Computed values

At the DFT-r2SCAN level, Co2Ge3Pa3 (Cmcm) shows an average volume per atom of 18.6 Å³ per atom.

At the r2SCAN+rVV10 level, AsHgK (Cmcm) (remark: without LO-TO splitting) shows a highest phonon wavenumber at q = 0 (without LO–TO splitting) of 230 cm^-1.

According to DFT-r2SCAN, the (101) surface of CaPd2Si2 (I4/mmm) has an electron work function of 2.89 eV.

At the r2SCAN+D4 level, MoO8PoS (P3m1) shows a total magnetic moment per atom of 0.00 μB/atom.

At the DFT-HSE06 level, MgTa2O6 (P42/mnm) shows an optical dielectric constant of 4.36, a frequency of the lowest Γ-point optical mode of 28 cm^-1 and a highest zone-centre vibrational frequency including the LO shift of 903 cm^-1.

At the DFT-r2SCAN level, Hg6K2S7 (P-42_1m) shows an optical dielectric constant of 6.54, a frequency of the lowest-lying optical mode of 14 cm^-1, a highest zone-centre vibrational frequency including the LO shift of 360 cm^-1 and a frequency of K vibrating in phase with its periodic images of 90 cm^-1.

According to DFT-r2SCAN, Heusler AlCu2Sc has a r2SCAN electron-phonon resistivity at 300 K in the lowest-resistivity direction of 13.55 μΩ cm, a ratio of the largest to the smallest principal resistivity calculated with r2SCAN of 1, a Ziman resistivity ρ_e-ph at T = 77 K (r²SCAN) of 2.18 μΩ cm, a phonon-limited (1/ρ)(dρ/dT) at T = 300 K from r2SCAN of 0.366 % per K, a Drude relaxation time at 300 K (r2SCAN) of 13.6 fs and an intraband plasma energy at the r2SCAN level of 5.16 eV.

At the DFT-PBEsol level, P2Ru3SiZr3 (P-62m) shows a mass per unit volume of 8.14 g/cm³ and a DOS(E_F) of 0.52 per eV per atom.